We ran r2SCAN+D3(BJ)-ATM on RbCuSe [I4/mmm, no. 139] and found that its one-third of the trace of the high-frequency dielectric tensor is 3.469 and its long-wavelength refractive index n_∞ averaged over polarisation directions is 1.863.
We ran DFT-PBEsol on CuAl2Se3I [Cm, no. 8] (P = 4 GPa) (remark: doubtful) and found that its one-third of the trace of the high-frequency dielectric tensor is 7.178 and its long-wavelength refractive index n_∞ averaged over polarisation directions is 2.679.
We ran DFT-PBEsol on AgI [Fm-3m, no. 225] and found that its one-third of the trace of the high-frequency dielectric tensor is 8.272, its long-wavelength refractive index n_∞ averaged over polarisation directions is 2.876 and its birefringence Δn (n_e − n_o) is 0.000. Experimentally, AgI (iodyrite, P63mc) has a size of the birefringence of 0.01 (single crystal, at 589 nm). Experimentally, AgI (phase not stated) has an electronic permittivity of 4.9 (optical dielectric constant) and a refractive index of 2.13 (long-wavelength limit, n infinity).
We ran r2SCAN+D4 on ZnCd3S3Se [P3m1, no. 156] (P = 1 GPa) (remark: doubtful) and found that its one-third of the trace of the high-frequency dielectric tensor is 5.690 and its long-wavelength refractive index n_∞ averaged over polarisation directions is 2.385.
When RbInPH [P6_3mc, no. 186] is calculated with DFT-PBEsol (remark: doubtful), the one-third of the trace of the high-frequency dielectric tensor is 6.713 and the long-wavelength refractive index n_∞ averaged over polarisation directions is 2.591.
We ran DFT-r2SCAN on Rb2CaClI3 [Immm, no. 71] and found that its one-third of the trace of the high-frequency dielectric tensor is 2.831 and its long-wavelength refractive index n_∞ averaged over polarisation directions is 1.683.
We ran GAM on Zn4TaNbN6 [Cm, no. 8] and found that its one-third of the trace of the high-frequency dielectric tensor is 6.698 and its long-wavelength refractive index n_∞ averaged over polarisation directions is 2.588.
When Cd3Zn2S3Se2 [R3m, no. 160] is calculated with DFT-PBEsol (remark: doubtful), the one-third of the trace of the high-frequency dielectric tensor is 6.863 and the long-wavelength refractive index n_∞ averaged over polarisation directions is 2.620.
When Na2RhO2F [P-3m1] is calculated with DFT (LDA), the one-third of the trace of the high-frequency dielectric tensor is 5.002, the long-wavelength refractive index n_∞ averaged over polarisation directions is 2.236 and the birefringence Δn (n_e − n_o) is -0.825.
When CdInAlSe3Te [P1, no. 1] is calculated with DFT-PBEsol (remark: doubtful), the one-third of the trace of the high-frequency dielectric tensor is 7.955 and the long-wavelength refractive index n_∞ averaged over polarisation directions is 2.821.
We ran DFT (LDA) on SrNiTeO6 [P312, no. 149] (remark: doubtful) and found that its one-third of the trace of the high-frequency dielectric tensor is 5.447 and its long-wavelength refractive index n_∞ averaged over polarisation directions is 2.334.
We ran DFT-PBEsol on Zn3SSe2 [Cc, no. 9] and found that its one-third of the trace of the high-frequency dielectric tensor is 6.971 and its long-wavelength refractive index n_∞ averaged over polarisation directions is 2.640.
We ran r2SCAN+D4 on Li2RbPSeS3 [Cm, no. 8] and found that its one-third of the trace of the high-frequency dielectric tensor is 3.985 and its long-wavelength refractive index n_∞ averaged over polarisation directions is 1.996.
We ran DFT-r2SCAN on SnSiGe4N8 [Pm] and found that its one-third of the trace of the high-frequency dielectric tensor is 4.876 and its long-wavelength refractive index n_∞ averaged over polarisation directions is 2.208.
We ran r2SCAN+D4 on θ-Al2O3 (ε_biax = -2% in the (001) plane) and found that its one-third of the trace of the high-frequency dielectric tensor is 2.973 and its long-wavelength refractive index n_∞ averaged over polarisation directions is 1.724. When unstrained Al2O3 (phase not stated) is measured, the electronic permittivity is 3.1. When unstrained Al2O3 (ruby, R-3c) is measured, the refractive index is 1.77 (ruby).
We ran r2SCAN+D3(BJ) on Y6MoO12 [R-3, no. 148] (-1.5% strain applied along the [11-20] axis) and found that its one-third of the trace of the high-frequency dielectric tensor is 4.458 and its long-wavelength refractive index n_∞ averaged over polarisation directions is 2.111.
We ran DFT-PBEsol on Be2Cd3STe4 [Imm2] (at 8 GPa) (remark: doubtful) and found that its one-third of the trace of the high-frequency dielectric tensor is 8.478 and its long-wavelength refractive index n_∞ averaged over polarisation directions is 2.912.
We ran DFT-r2SCAN on CsPbBr3 [I4/mcm, no. 140] (under biaxial strain of +1.6% in the (110) plane, other dimensions fixed) and found that its one-third of the trace of the high-frequency dielectric tensor is 3.936 and its long-wavelength refractive index n_∞ averaged over polarisation directions is 1.984.
When YInSe3 [Pnma, no. 62] is calculated with DFT-PBEsol (remark: doubtful), the one-third of the trace of the high-frequency dielectric tensor is 11.43 and the long-wavelength refractive index n_∞ averaged over polarisation directions is 3.381.
When TlSeS [P2_1/c, no. 14] is calculated with DFT-PBEsol (remark: doubtful), the one-third of the trace of the high-frequency dielectric tensor is 10.99 and the long-wavelength refractive index n_∞ averaged over polarisation directions is 3.315.
When Li4Sr3SnGeN6 [Cm, no. 8] is calculated with DFT-PBEsol, the one-third of the trace of the high-frequency dielectric tensor is 5.805 and the long-wavelength refractive index n_∞ averaged over polarisation directions is 2.409.
When MgCu2HfTe4 [I-42m, no. 121] (ε_biax = -2% in the (001) plane) is calculated with DFT-PBEsol (remark: doubtful), the one-third of the trace of the high-frequency dielectric tensor is 10.47 and the long-wavelength refractive index n_∞ averaged over polarisation directions is 3.235.
We ran DFT-PBEsol on Cs2OsO2F4 [C2/m, no. 12] (+1.2% strain applied along the [001] axis) (remark: doubtful) and found that its one-third of the trace of the high-frequency dielectric tensor is 2.753 and its long-wavelength refractive index n_∞ averaged over polarisation directions is 1.659.
When Zn2SiO4 [I-42d] is calculated with PBEsol+D3(BJ), the one-third of the trace of the high-frequency dielectric tensor is 3.451, the long-wavelength refractive index n_∞ averaged over polarisation directions is 1.858 and the birefringence Δn (n_e − n_o) is -0.021. When Zn2SiO4 (rhombohedral, R-3) is measured, the size of the birefringence is 0.02. When Zn2SiO4 (willemite, R-3) is measured, the refractive index is 1.691 (at 589 nm).